{"compound": "C3H4FeO5", "space_group": "Pc", "method": "HSE06", "calculated minimum vertical gap between the valence and conduction bands [eV]": 2.93}
{"compound": "WNi4Pd", "space_group": "F-43m", "method": "r2SCAN", "real dielectric function ε1(633 nm)": -0.55, "dielectric loss factor ε″ at 633 nm wavelength": 37}
{"compound": "MgIr₂Si", "space_group": "Cmcm, orthorhombic", "method": "r2SCAN", "elastic modulus c44 [GPa]": 103, "elastic modulus c55 [GPa]": 102, "elastic modulus c66 [GPa]": 101}
{"compound": "MgPdSi", "space_group": "P2₁/c, monoclinic", "method": "r2SCAN", "absorptive part of the interband relative permittivity at 3 eV": 14, "absorptive part of the interband relative permittivity at 5 eV": 6.4}
{"compound": "C₉H₁₆B₉NO", "space_group": "P-1, triclinic", "method": "r2SCAN + SOC", "magnitude of the valence-band spin splitting [meV]": 0.00, "linear spin-splitting coefficient for holes [eV Å]": 0.00, "conduction-band spin splitting Δc [meV]": 0.00, "conduction-band spin-splitting constant α [eV Å]": 0.00}
{"compound": "CsV3O6(SeO3)2", "space_group": "P63", "method": "r2SCAN", "modulus of rigidity (G) [GPa]": 23.4, "elastic modulus [GPa]": 58.7, "ν": 0.26, "density [g/cm3]": 4.09, "modulus of hydrostatic compression [GPa]": 34.0, "universal elastic anisotropy index": 0.74}
{"compound": "Gd₁₁Y₅O₂₄", "space_group": "C2, monoclinic", "method": "r2SCAN", "elastic modulus c46 [GPa]": -0.1}
{"compound": "ScPt4", "space_group": "Imma", "method": "r2SCAN", "unscreened Drude ħω_p [eV]": 4.30, "smallest eigenvalue of the unscreened plasma frequency tensor [eV]": 3.01, "lowest-energy plasmon [eV]": 11.29, "plasmonic quality factor −ε1/ε2 at 633 nm": 0.22, "solar absorptance at zero transmittance [%]": 36, "visible light transmittance of a 10 nm film [%]": 18}
{"compound": "Zr₄IrAl", "space_group": "I422, tetragonal", "method": "r2SCAN", "Zr-4d N(EF) per eV per Zr atom": 0.89, "Ir-5d N(EF) per eV per Ir atom": 0.36, "Al-3p N(EF) per eV per Al atom": 0.24}
{"compound": "SrNi₄In₂", "space_group": "I4/mcm, tetragonal", "method": "r2SCAN", "atomic volume [Å^3/atom]": 17.5}
{"compound": "TlCuInF₆", "space_group": "Imma, orthorhombic", "method": "r2SCAN shifted to the HSE06 gap", "index of refraction for a-polarized light (589 nm)": 1.56, "b-axis refractive index at 589 nm": 1.52, "refractive index for 589 nm light polarised parallel to the c-axis": 1.52}
{"compound": "Co₂Fe₃Nb(PO₄)₆", "space_group": "R3, rhombohedral", "method": "r2SCAN+U", "conduction-band effective mass [m_e]": 25.00}
{"compound": "Pb2MnO2Cl2", "space_group": "C2/m", "method": "r2SCAN+U+rVV10", "E above hull [meV atom⁻¹]": 0.0, "density [g/cm3]": 6.64, "heat of formation with spin-orbit effects included [eV per atom]": -1.505}
{"compound": "C3H4LiN7O", "space_group": "P-1", "method": "r2SCAN+rVV10", "H 1s electron count per atom (filled states)": 0.5, "DOS-weighted average of E − E_VBM over occupied H 1s states [eV]": -6.79}
{"compound": "NbMnCo", "space_group": "Imma, orthorhombic", "method": "r2SCAN", "modulus of rigidity (G) [GPa]": 106, "elastic modulus [GPa]": 266, "ν": 0.25, "density [g/cm3]": 8.57, "modulus of hydrostatic compression [GPa]": 177, "universal elastic anisotropy index": 0.33}
{"compound": "YZr2Si2", "space_group": "P4/mbm", "method": "r2SCAN", "Si-site Vzz [×10²¹ V/m²]": 1.99, "ηQ(Si)": 0.61}